* Cs2KOI (P4/mmm, no. 123): HSE06 (remark: doubtful: the cell and its end members may not have kept one structure) E_mix (ref. K3OI and Cs3OI, both Pm-3m) 12.91 meV/atom
* CsK2OI (P4/mmm, no. 123): r²SCAN (remark: doubtful: the cell and its end members may not have kept one structure) E_mix (ref. K3OI and Cs3OI, both Pm-3m) 28.90 meV/atom